- hydroxylated wurtzite ZnO(0001), with 5.6 bridging OH per nm², reaction O-SnI3* + H2O → O-SnI2(OH)* + HI (co-reactant's ligand exchange; following O-H* + SnI4 → O-SnI3* + HI; the grafted Sn is bonded to two O of the surface; one surface proton has also moved), 1.08 nm² cell: r2SCAN+rVV10 (remark: the polar slab has an unscreened field) change in the pre-reaction adsorption energy on including ZPE 0.12 eV
- bare Au(111), etch step SF6(g) → F (on 2 Au) + SF5 (on 2 Au), where the SF5 is held only through its F, with no bond from its S to the surface (SF6 breaking its S-F bond), 1.16 nm² cell: r2SCAN+rVV10 ZPE contribution to the adsorption energy of the unreacted adsorbed state 0 eV, ZPE correction to the reaction energy (separated reactants → product) -0.18 eV
- (101) face of α-cristobalite (SiO$_{2}$) bearing 4.9 single silanols (≡Si–OH) per square nanometre, reaction Sn-O-H* + ZrCl4 → Sn-O-ZrCl3* + HCl (next cycle's ligand exchange; following O-H* + SnCl4 → O-SnCl3* + HCl and then O-SnCl3* + H2O → O-SnCl2(OH)* + HCl and then O-SnCl2(OH)* + H2O → O-SnCl(OH)2* + HCl and then O-SnCl(OH)2* + H2O → O-Sn(OH)3* + HCl; the grafted Sn is bonded to one O and one OH of the surface), simulation cell of area 1.63 nm²: r2SCAN+rVV10 (remark: includes a rearrangement of the surface; the starting surface has a lower form) vibrational zero-point contribution to the adsorption energy ΔE$_{ads}$ in the pre-reaction complex 0.04 eV
- chlorinated rutile TiO$_{2}$(110) (2.6 terminal Cl/nm², 2.6 bridging Cl/nm²), etch step *TiCl + HF(g) → *TiCl-F + H (on 1 O) (HF splitting its H-F bond), cell area 1.15 nm²: r2SCAN+rVV10 (remark: includes the strain of a crowded layer; sensitive to the slab's thickness) ZPE contribution to the adsorption energy of the unreacted adsorbed state 0.06 eV
- uncovered Cu(111) surface, reaction GeH4 → GeH3* + H* (dissociative adsorption), surface supercell of 0.88 nm²: r2SCAN+rVV10 change in the pre-reaction adsorption energy on including ZPE -0.02 eV, ZPE correction to the reaction energy, separated reactants → product -0.04 eV
- adsorbate-free In$_{0.5}$Ga$_{0.5}$P(110), reaction Ga(CH3)3(g) → Ga(CH3)2* + CH3* (dissociative adsorption; Ga(CH3)2 goes to the P atom and CH3 to the Ga atom) at two bonded surface atoms (bare Ga and bare P), surface supercell of 1.36 nm²: r2SCAN+rVV10 (remark: one random arrangement of the alloy) change in the pre-reaction adsorption energy on including ZPE 0.04 eV
- fluorinated bixbyite Y2O3(111), with 3.1 F per nm², ligand transfer F* + AlCl(CH3)2 → CH3* + AlFCl(CH3), which hands CH3 to a top Y atom (originally bonded to 3 O and 3 F), 1.94 nm² cell: r2SCAN+rVV10 (remark: the reagent may bind far more strongly at the surface's O) ZPE contribution to the adsorption energy of the unreacted adsorbed state 0.03 eV
- bare GaP(001)(2×4) mixed-dimer surface, reaction CBr4(g) → CBr3* + Br* (dissociative adsorption; CBr3 goes to the P atom and Br to the Ga atom) at the two atoms of one dimer (bare Ga and bare P), surface supercell of 2.36 nm²: r2SCAN+rVV10 change in the pre-reaction adsorption energy on including ZPE 0.00 eV, ZPE correction to the reaction energy, separated reactants → product 0.02 eV
- GaAs(110) clean surface, reaction ZnEt2 → ZnEt* + Et* (dissociative adsorption), surface supercell of 1.35 nm²: r2SCAN+rVV10 change in the pre-reaction adsorption energy on including ZPE 0.00 eV, ZPE correction to the reaction energy, separated reactants → product 0.01 eV
- β-Si3N4(0001) with 6.0 NH2 and 6.0 NH per nm², etch step (*N)2(*NH)Hf(NH2) + HF(g) → (*N)2(*NH)HfF + NH3(g) (HF replacing NH2; Hf in place of the reacting Si atom; the site also has a dative bond to *NH), 1.50 nm² cell: r2SCAN+rVV10 (remark: a proton is already shared or passed in the adsorbed state) ZPE(adsorbed reactant state) − ZPE(separated reactants) 0.15 eV